Calculated properties

Calculations on a Pca2_1 ZrO2 (011) slab in vacuum (12 cation layers) (polar axis c, with 3 H2O taken up on each face and 1 × (H⁺ taken off on the positive face and H⁺ added on the negative face) per 38 Å² cell) with r²SCAN+rVV10 (remark: not checked against measurements) yield a ⟨dM–O⟩ for μ_3-O at the positive polar surface of 2.12 Å, an average Bader charge on O atoms bonded to 3 cations at the positively polarized surface of -1.31 e, a mean metal–OH distance for OH bonded to 1 metal atom at the positive polar face of 2.08 Å, an average Bader charge of OH coordinated to 1 cation on the positively polarized surface of -0.69 e, a mean distance from OH to its 2 neighboring cations at the surface with positive polarization charge of 2.18 Å and a Bader charge averaged over OH species bonded to 2 cations at the surface with positive bound charge of -0.71 e.
With r²SCAN+rVV10, we obtain for a Pca2_1 HfO2 (011) slab in vacuum (8 cation layers) (polar axis c, with 4 H2O taken up on each face and 1 × (H⁺ taken off on the positive face and H⁺ added on the negative face) per 37 Å² cell) (remark: not checked against measurements) a ⟨dM–O⟩ for μ_3-O at the positive polar surface of 2.10 Å, an average Bader charge on O atoms bonded to 3 cations at the positively polarized surface of -1.31 e, a mean metal–OH distance for OH bonded to 1 metal atom at the positive polar face of 2.08 Å, an average Bader charge of OH coordinated to 1 cation on the positively polarized surface of -0.67 e, a mean distance from OH to its 2 neighboring cations at the surface with positive polarization charge of 2.12 Å and a Bader charge averaged over OH species bonded to 2 cations at the surface with positive bound charge of -0.69 e.
Calculations on a slab model of the monoclinic Hf0.5Zr0.5O2 (011) surface (P21/c, free-standing, 8 cation layers) (Hf and Zr in alternate planes, with 3 × (O replaced by 2 F) on each face per 38 Å² cell) with r²SCAN+rVV10 (remark: not checked against measurements) yield a mean d(M–O_3c) on the higher-E_vac face of 2.08 Å and a mean QTAIM charge of O coordinated by 3 cations at the surface with the higher vacuum level of -1.28 e.